Q: What does PET-OMAD-S (machine-learned potential) give for IrRu$_{7}$ (P$\bar{6}$m2, hexagonal)?
A: The lowest optical phonon at the zone centre (negative if imaginary) is 67.30 cm⁻¹.

Q: What does PET-MAD-S 1.6 (machine-learned potential) give for LaCu5F8 (I-4m2)?
A: The lowest optical phonon at the zone centre (negative if imaginary) is -46.80 cm⁻¹.